Compound & Space group & Case & Method & Ionisation energy by HSE06 at the most stable face [eV] & Electron affinity by HSE06 [eV] \\
\hline
Bi$_2$ILaO$_4$ & P4/mmm & (001)-oriented surface & HSE06, with the vacuum from r²SCAN+rVV10 & 7.21 & 5.12 \\
Ga$_2$S$_2$Se & Imm2 & (110)-oriented surface & HSE06, with the vacuum from r²SCAN+rVV10 & 5.98 & 4.30 \\
In$_2$MgSe$_4$ & I$\bar{4}$ & (100)-oriented surface & HSE06, with the vacuum from r²SCAN+rVV10 & 7.22 & 4.92 \\
BiLiSr & Pnma & (101)-oriented surface & HSE06, with the vacuum from r²SCAN+rVV10 & 2.96 & 2.03 \\